According to GGA-PBE, C15 TaCo2 (Fd-3m) (on the lattice of ZrCo2) has a net magnetic moment μ of 0.17 μB/atom.